Formula & Space group & Theory & E$_f$ [eV per atom] & lab value \\
\hline
Zn2P2S6 & C2/m & HSE06+D3 & -0.5 & - \\
Cd$_2$Cl$_6$Hg & R$\bar{3}$m & r2SCAN+rVV10 & -1.2 & - \\
BK$_4$Pt$_2$ & I4/mmm & r²SCAN & -0.2 & - \\
La2PdAg & Amm2 & PBEsol & -0.5 & - \\
rubidium hexafluorozirconate & Immm & r²SCAN & -3.6 & - \\
Ga$_4$KLiPt$_3$ & P4/mmm & PBE & -0.5 & - \\
CaLa$_3$Ru$_2$ & P6/mmm & r²SCAN & -0.1 & - \\
MnF2 & P-3m1 & r2SCAN+rVV10 & -2.8 & MnF2 (P42/mnm): formation enthalpy = -803 kJ/mol (298 K) \\
Ag$_3$Ba$_5$CuNi & Cmc2$_1$ & r²SCAN & -0.1 & - \\
Zr2CBr2 & R-3m & rev-vdW-DF2 & -1.3 & - \\
rhodium vanadate & Pnma & LDA & -1.9 & - \\
B2 cesium hydride & - & r²SCAN & -0.2 & CsH (Fm-3m): formation enthalpy = -12 kcal/mol, or -0.26 eV/atom (298 K) \\
InTe$_2$ & C2/m & r2SCAN+rVV10 & -0.3 & - \\
ScBe3AlC3 & R3m & r²SCAN & -0.4 & - \\
Mo$_2$Ta$_7$Tl & P4/nmm & r2SCAN+rVV10 & 0.0 & - \\
I$_2$Rb & P4/mmm & r2SCAN+rVV10 & -1.1 & - \\